Y2HfGa2 (space group P4/mbm), (100) surface, 14.5 Å film | r2SCAN | surface energy per unit area 1.75 J m-2
LaZn2GaGe (space group Imm2), (010) surface, 8.6 Å film | PBEsol | surface energy per unit area 1.03 J m-2
Ba2AuCuAs2 (space group P-6m2), (11-20) surface, 4.4 Å film | vdW-DF-C09 (remark: doubtful: it includes the strain energy of another functional's geometry) | surface energy per unit area 0.94 J m-2
rhombohedral NdOF, (0001) slab, 6.5 Å film | LDA (VWN) (remark: doubtful: it includes the strain energy of another functional's geometry) | surface energy per unit area 1.22 J m-2
W6Ag (space group C2/m), (001) surface, 10.5 Å film | HSE06 (remark: doubtful: it includes the strain energy of another functional's geometry) | surface energy per unit area 4.54 J m-2
tetragonal Nb4BSi (space group P4/mcc), (101) slab, 5.7 Å film | MACE-MPA-0 (machine-learned potential) | surface energy per unit area 2.44 J m-2
hexagonal NiMn3 (space group P63/mmc), (10-10) slab, 8.5 Å film | PBEsol | surface energy per unit area 3.10 J m-2
monoclinic CoIr2Ge4 (space group C2/m), (110) slab, 9.8 Å film | LDA (remark: doubtful: it includes the strain energy of another functional's geometry) | surface energy per unit area 1.82 J m-2
cubic WCaRa2O6 (space group Fm-3m), (110) slab, 6.0 Å film | r2SCAN | surface energy per unit area 1.05 J m-2
sigma-Ni2P2O7, (010) slab, 4.9 Å film | r2SCAN (remark: not the ground state) | surface energy per unit area 0.77 J m-2
monoclinic Zn7Ag5La (space group C2), (100) slab, 9.1 Å film | LDA (remark: doubtful: it includes the strain energy of another functional's geometry) | surface energy per unit area 1.26 J m-2
WCr2 (space group I4/mmm), (001) surface, 8.8 Å film | SCAN+rVV10 (remark: doubtful: it includes the strain energy of another functional's geometry) | surface energy per unit area 3.39 J m-2
hexagonal In3NiPt2La3 (space group P-62m), (10-10) slab, 6.6 Å film | PET-OMat-S (machine-learned potential) | surface energy per unit area 0.94 J m-2
tetragonal InPdZr6 (space group I4/mmm), (100) slab, 8.8 Å film | r2SCAN | surface energy per unit area 1.57 J m-2
orthorhombic Ga2NiSc (space group Cmcm), (010) slab, 18.9 Å film | HSE06 (remark: doubtful: it includes the strain energy of another functional's geometry) | surface energy per unit area 1.50 J m-2
cubic AlCuIrTi (space group F-43m), (110) slab, 8.5 Å film | vdW-DF-cx (remark: doubtful: it includes the strain energy of another functional's geometry) | surface energy per unit area 2.28 J m-2